Calculated properties

1. EtOH adsorbed on TiN(111), with a full layer of O in the places of the next N, and H on one O in three, coverage 1.08 per nm², intact: RPA@PBEsol//r2SCAN+rVV10 (remark: not checked against measurements; an idealized termination) adsorption energy (negative if bound) -0.65 eV
2. AlBr3 adsorbed on the (110) facet of Al3Ta with Al as the terminating layer: RPBE//rev-vdW-DF2 (remark: the same calculation in rev-vdW-DF2 missed its lab check) adsorption energy E_ads (negative = bound) -1.48 eV, formation energy E_f with respect to solid aluminum and gaseous HBr and H2 -4.39 eV
3. NH3 on GaAs(110) with OH on all top Ga sites and H on all top As sites, one per site, coverage 0.74 per nm², intact: RPBE-D3//r2SCAN+rVV10 (remark: not checked against measurements; the surface is metastable, as it has a lower form; at best metastable, as a reacted form is lower in r2SCAN+rVV10; a bond of the surface opens) adsorption energy (negative if bound) -0.60 eV
4. H2S adsorbed on a bare CoSi2(111) slab with a Si-Co-Si surface trilayer, coverage 0.91 per nm², intact: RPBE (remark: not checked against measurements; at best metastable, as a reacted form is lower in r2SCAN+rVV10) adsorption energy (negative if bound) -0.19 eV
5. TiF4/a-Al2O3 with 7.2 surface OH groups per nm², coverage 0.90 per nm², intact: HSE06-D3//r2SCAN+rVV10 (remark: not checked against measurements; partly dissociated, with a bond stretched by over 18%; one small patch, and a learned potential made the glass; the surface is metastable, as it has a lower form; a bond of the surface opens) adsorption energy (negative if bound) -1.71 eV
6. ZrCp(NMe2)3 adsorbed on Ge(100)-(2×1), with one Cl on each dimer atom, coverage 0.78 per nm², intact: r2SCAN+rVV10 (remark: not checked against measurements; the gap nearly closes, so it's sensitive to the cell and method; at best metastable, as a reacted form is lower in r2SCAN+rVV10) adsorption energy (negative if bound) -0.67 eV
7. HCOOH adsorbed on bare β-Ga2O3(010), coverage 0.73 per nm², intact: ωB97M-V//r2SCAN+rVV10 (remark: the surface is metastable, as it has a lower form; at best metastable, as a reacted form is lower in r2SCAN+rVV10; a bond of the surface opens) adsorption energy (negative if bound) -2.20 eV
8. C6H6* on Si-terminated TiSi(210) (cell axes b < c < a): rev-vdW-DF2 (remark: this method missed its lab check) adsorption energy E_ads (negative = bound) -0.65 eV, formation energy w.r.t. CH4(g) + H2(g) 5.72 eV
9. SiH2(NEt2)2 adsorbed on hydroxylated monoclinic HfO2(-111), with 2.3 terminal OH, 2.3 bridging OH and 2.3 H2O per nm², coverage 0.57 per nm², intact: RPBE-D3//r2SCAN+rVV10 (remark: not checked against measurements) adsorption energy (negative if bound) -0.95 eV
10. HCHO adsorbed on Ru(0001) precovered with 1.9 (EtCp) per nm², 1.59 nm² cell: RPBE//rev-vdW-DF2 (remark: the same calculation in rev-vdW-DF2 missed its lab check on clean surfaces) adsorption energy E_ads (negative = bound) -0.48 eV
11. NF3 on β-Si3N4(0001) with 6.0 F and 6.0 NH per nm², coverage 0.67 per nm², intact: r2SCAN+rVV10 (remark: not checked against measurements) adsorption energy (negative if bound) -0.28 eV
12. C2H6 adsorbed on Hf/N-terminated HfN(100): rev-vdW-DF2 (remark: this method missed its lab check; the program warned about an electronic state) adsorption energy E_ads (negative = bound) -0.30 eV, formation energy w.r.t. CH4(g) + H2(g) 0.41 eV
13. AlCl3/a-SiO2 (4.1 F nm⁻²), coverage 0.69 per nm², intact: CCSD(T)-corrected RPA+rSE//r2SCAN+rVV10 (remark: not checked against measurements; one small patch, and a learned potential made the glass; counts from the monomer, though the vapour can be largely dimers; the surface is metastable, as it has a lower form) adsorption energy (negative if bound) -0.81 eV
14. SiMe3Cl adsorbed on Si0.5Ge0.5(100)-(2×1), with one H on each dimer atom, coverage 0.82 per nm², intact: RPBE-D3//r2SCAN+rVV10 (remark: not checked against measurements; one random arrangement of the alloy) adsorption energy (negative if bound) -0.34 eV
15. ZnCl2* on Ni(111): rev-vdW-DF2 (remark: this method missed its lab check; some starts fell apart, so it may be short-lived) adsorption energy E_ads (negative = bound) -1.69 eV, formation energy E_f with respect to solid zinc and gaseous HCl and H2 -2.48 eV
16. H2 adsorbed on ethylbenzene-precovered Mo(110) (1.1 PhEt/nm²), 1.75 nm² cell, PhEt: ethylbenzene: RPBE//rev-vdW-DF2 (remark: the same calculation in rev-vdW-DF2 missed its lab check on clean surfaces; it may split as it lands) adsorption energy E_ads (negative = bound) -0.20 eV
17. AlMe2Cl adsorbed on bare Si(100), with buckled dimers (p(2×2)), coverage 0.85 per nm², intact: rev-vdW-DF2//r2SCAN+rVV10 (remark: the same calculation in r2SCAN+rVV10 missed its lab check; partly dissociated, with a bond stretched by over 18%; counts from the monomer, though the vapour can be largely dimers; at best metastable, as a reacted form is lower in r2SCAN+rVV10) adsorption energy (negative if bound) -1.81 eV
18. SiF4 adspecies on the Si termination of tetragonal WSi2(112): optB88-vdW//rev-vdW-DF2 (remark: the same calculation in rev-vdW-DF2 missed its lab check) adsorption energy E_ads (negative = bound) -0.29 eV, formation energy referenced to gas-phase HF, SiH4 and H2 -5.64 eV
19. NO adsorbed on Al-terminated Al3Ti(110): RPBE//rev-vdW-DF2 (remark: the same calculation in rev-vdW-DF2 missed its lab check) adsorption energy E_ads (negative = bound) -2.03 eV, formation energy referenced to gas-phase NH3, H2O and H2 2.07 eV
20. atomic H on the bare rutile GeO2(110) surface, coverage 0.93 per nm²: rev-vdW-DF2//r2SCAN+rVV10 (remark: not checked against measurements; a self-trapped state could be lower; the gap nearly closes, so it's sensitive to the cell and method; depends on the slab's thickness) adsorption energy (negative if bound) -2.97 eV, E_ads (vs. ½ H2) -0.54 eV
21. AlI* on Cu(111): RPBE//rev-vdW-DF2 (remark: the same calculation in rev-vdW-DF2 missed its lab check) adsorption energy E_ads (negative = bound) -1.81 eV, formation energy E_f with respect to solid aluminum and gaseous HI and H2 -1.40 eV
22. C2H4 adsorbed on Al/Sc-terminated Al3Sc(111): RPBE//rev-vdW-DF2 (remark: the same calculation in rev-vdW-DF2 missed its lab check) adsorption energy E_ads (negative = bound) -0.26 eV, formation energy w.r.t. CH4(g) + H2(g) 2.17 eV
23. SiH4 adsorbed on hydroxylated MgO(111), with 13.1 bridging OH per nm², coverage 1.09 per nm², intact: ωB97M-V//r2SCAN+rVV10 (remark: not checked against measurements) adsorption energy (negative if bound) -0.20 eV
24. CH3CH2CH2CH3 on the Al/Ir-terminated (110) surface of IrAl: optB88-vdW//rev-vdW-DF2 (remark: the same calculation in rev-vdW-DF2 missed its lab check) adsorption energy E_ads (negative = bound) -0.50 eV, formation energy w.r.t. CH4(g) + H2(g) 1.46 eV
25. tricarbonyl(2,3-dimethylbutadiene)ruthenium adsorbed on bare α-MoO3(010), coverage 0.77 per nm², intact: rev-vdW-DF2//r2SCAN+rVV10 (remark: not checked against measurements; the gap nearly closes, so it's sensitive to the cell and method) adsorption energy (negative if bound) -0.50 eV
26. atomic I adsorbed on Si-terminated MnP-type RhSi(011) (axes b < a < c): r2SCAN+rVV10//rev-vdW-DF2 (remark: the same calculation in rev-vdW-DF2 missed its lab check) adsorption energy E_ads (negative = bound) -2.59 eV, formation energy w.r.t. HI(g) + H2(g) -1.50 eV
27. AlCl3 adsorbed on a free monolayer of MoS2, with one top S in 16 missing, coverage 0.72 per nm², intact: HSE06-D3//r2SCAN+rVV10 (remark: not checked against measurements; counts from the monomer, though the vapour can be largely dimers) adsorption energy (negative if bound) -1.19 eV
28. SiMe2Cl2 adsorbed on bare W(110), coverage 0.88 per nm², intact: rev-vdW-DF2 (remark: the same calculation in r2SCAN+rVV10 missed its lab check; at best metastable, as a reacted form is lower in r2SCAN+rVV10) adsorption energy (negative if bound) -0.70 eV
29. B2H6 on clean InP(110), coverage 0.68 per nm², intact: r2SCAN+rVV10 (remark: this method missed its lab check) adsorption energy (negative if bound) -0.38 eV
30. atomic Cl adsorbed on 4H-SiC(000-1), with one H on each top C atom, coverage 1.02 per nm²: rev-vdW-DF2//r2SCAN+rVV10 (remark: not checked against measurements; the gap nearly closes, so it's sensitive to the cell and method) adsorption energy (negative if bound) -1.26 eV, E_ads (vs. ½ Cl2) 0.16 eV
31. RuCp2 adsorbed on hydroxylated monoclinic ZrO2(-111), with 4.5 bridging OH per nm², coverage 0.75 per nm², intact: RPA+rSE@PBEsol//r2SCAN+rVV10 (remark: not checked against measurements) adsorption energy (negative if bound) -0.82 eV
32. AlMe3 adsorbed on bare NiSi(010), in the setting Pnma, whose b is the shortest axis, coverage 0.89 per nm², intact: vdW-DF2 (remark: not checked against measurements; the slab relaxes otherwise than in r2SCAN+rVV10; the thin slab distorts; counts from the monomer, though the vapour can be largely dimers; the surface is metastable, as it has a lower form; at best metastable, as a reacted form is lower in r2SCAN+rVV10) adsorption energy (negative if bound) -0.33 eV